First-principles data

* monoclinic Zn8Al8BiAs7S8 (Cm, #8), (31-1) slab: r²SCAN surface energy 0.58 J m-2
* tetragonal ScSiSb (P4/nmm, #129), (110) slab: r²SCAN surface energy 0.80 J m-2
* C15b CaMgNi4, (100) slab: r²SCAN surface energy 1.55 J m-2
* cubic Ba7Ta8O24 (Pm-3m, #221), (310) slab: r²SCAN surface energy 1.26 J m-2
* trigonal Mn2Ni3In (P-3m1, #164), (10-13) slab: r²SCAN surface energy 1.65 J m-2
* Sr4GeS2 (I41/amd), (110) surface: r²SCAN (remark: may be polar) surface energy 0.73 J m-2
* tetragonal RhIrP (P42/mmc, #131), (112) slab: r²SCAN surface energy 1.96 J m-2
* trigonal Cu2NiSi (P-3m1, #164), (01-12) slab, spin-unpolarized: r²SCAN (remark: perhaps lowered by a distortion) surface energy 1.05 J m-2
* Zn2ScTi2NbO10 (Pbcm), (120) surface: r²SCAN surface energy 0.88 J m-2
* CaIn2Se4 (Pnma), (101) surface: r2SCAN+rVV10 (remark: perhaps lowered by a distortion) surface energy 0.66 J m-2
* Ag4Ga3AlTe8 (P-4), (102) surface: r2SCAN+rVV10 surface energy 0.45 J m-2
* Sr2IrGa (Amm2), (001) surface: r²SCAN surface energy 0.40 J m-2
* tetragonal Ba2RhH6 (I4/mmm, #139), (103) slab, alt. termination: r²SCAN surface energy 0.56 J m-2
* triclinic Sr2La2Mg2TaSbO12 (P1, #1), (-112) slab: r²SCAN surface energy 1.49 J m-2
* monoclinic Zn2As2O7 (C2/c, #15), (011) slab: r²SCAN (remark: perhaps lowered by a distortion) surface energy 0.73 J m-2
* monoclinic NaYBr4 (P2/c, #13), (110) slab: r²SCAN surface energy 0.18 J m-2